Simulation summary

Task: estimate the LAK ΔSCF on r2SCAN geometries result for an In atom (neighbours O at 2.04, 2.16, 2.19, 2.23, 2.24 and 2.63 Å; nearest metal In at 3.22 Å; 2.28 Å from the defect) at interstitial H (charge +1; as a hydroxyl; nearest metals In at 2.3 Å, Zn at 2.4 Å, Zn at 2.4 Å, Ga at 2.7 Å and In at 2.8 Å) in a-InGaZnO4 (cooling rate 3 K/ps) (remark: not checked against measurements; a learned potential made the glass; includes a lasting rearrangement of the glass; without the cell's charged background, about 0.2 eV higher per unit of positive charge).
Answer: In 3d XPS binding energy shift vs. the mean over In atoms in the defect-free film -0.02 eV